Formula  System  Method  Remark  Result
N substituting for O near the a-HfO<sub>2</sub>/a-InGaZn<sub>4</sub>O<sub>7</sub> interface  interface 2, depth 2.9 Å into a-InGaZn<sub>4</sub>O<sub>7</sub>, CN(Ga) = 1, CN(Zn) = 3  DFT-HSE06  one site in one model; includes a wider rearrangement of the stack; not converged with the cell's size; its depth differs with its charge; this method missed its lab check; includes rebonding  vertical level above valence band of amorphous InGaZn4O7 (charge +5 to +4) 2.76 eV; relaxation energy after the vertical transition (charge +5 to +4) 1.72 eV; mass-weighted displacement ΔQ between the charge states (+5/+4) 13.7 amu^½ Å
In interstitial near the amorphous Al<sub>2</sub>O<sub>3</sub>/amorphous InGaZn<sub>4</sub>O<sub>7</sub> interface  4.6 Å into the amorphous Al2O3 from interface 1, bonded to 5 O at charge +3, bonded to 1 Al + 3 O at charge +1  DFT-HSE06  one site in one model; a metastable level; not converged with the cell's size; this method missed its lab check; includes rebonding  vertical level above valence band of amorphous InGaZn4O7 (charge +1 to +2) 0.69 eV; relaxation energy after the vertical transition (charge +1 to +2) 1.45 eV; mass-weighted displacement ΔQ between the charge states (+2/+1) 3.9 amu^½ Å